| compound | case | functional | remark | initial-state indium 1s core-electron binding energy minus its mean value in the film without defects [eV] | In 1s binding energy shift in the initial-state approximation, relative to the same atom without the defect [eV] |
|---|---|---|---|---|---|
| amorphous In-Ga-Zn-O (In:Ga:Zn = 1:2:1) | In atom (neighbours O at 2.13, 2.15, 2.22, 2.36 and 2.64 Å; H at 1.70 Å; nearest metal Zn at 2.87 Å; 1.7 Å from the defect) at interstitial H (charge -1; as H on metal; nearest metals In at 1.7 Å, Ga at 2.5 Å, Ga at 3.1 Å, Ga at 3.1 Å and In at 3.2 Å) | r2SCAN | not checked against measurements; a learned potential made the glass; usually not the lowest form at this charge; without the cell's charged background, about 0.2 eV higher per unit of positive charge; with the core hole its sign may differ | -0.13 | -0.72 |
| amorphous indium-zinc oxide (5:1 In:Zn) | In atom (bonded to 5 O; 3.67 Å from the defect) at an O vacancy (charge +2; the missing O was bonded to 1 In and 2 Zn; nearest metals Zn at 2.0 Å, Zn at 2.1 Å, In at 2.3 Å, Zn at 3.2 Å and In at 3.6 Å) | r2SCAN | not checked against measurements; a learned potential made the glass; without the cell's charged background, about 0.2 eV higher per unit of positive charge; with the core hole its sign may differ | 0.22 | -0.01 |
| amorphous In-Ga-Zn-O (In:Ga:Zn = 10:1:1) | In atom (bonded to 4 O and 1 H; to 5 O without the defect; 2.00 Å from the defect) at an O vacancy holding one H (charge +1; as H on metal; the missing O was bonded to 3 In and 1 Zn; nearest metals In at 2.2 Å, In at 2.3 Å, Zn at 2.7 Å, In at 2.7 Å and Zn at 3.6 Å) | r2SCAN | not checked against measurements; a learned potential made the glass; without the cell's charged background, about 0.2 eV higher per unit of positive charge; with the core hole its sign may differ | 0.37 | 0.29 |
| amorphous In-Zn oxide (In:Zn = 2:1) | In atom (bonded to 6 O; to 5 O without the defect; 2.61 Å from the defect) at interstitial H (charge -1; as a hydroxyl; nearest metals In at 2.6 Å, In at 2.8 Å, In at 2.8 Å, In at 2.8 Å and In at 3.2 Å) | r2SCAN | not checked against measurements; a learned potential made the glass; it may ionize in a larger cell; metals trap two of the electrons, and in HSE06 such forms are almost never as stable as charge +1; includes a lasting rearrangement of the glass; without the cell's charged background, about 0.2 eV higher per unit of positive charge; with the core hole its sign may differ | 0.14 | -0.36 |